the gas-phase dissociative ionization e⁻ + MoO2H(iPr-amd) → MoO2(iPr-amd)⁺ + H + 2 e⁻, iPr-amd: N,N'-diisopropylacetamidinato by ωB97M-V//ωB97X-D3(BJ) (remark: not checked against measurements) -> minimum energy thermochemically required for the reaction at 0 K 9.57 eV